| Crystal | Space group | Method | V/N [Å^3/atom] |
|---|---|---|---|
| Zr2AuAl3 | R-3m | hybrid DFT (HSE06) | 17.6 |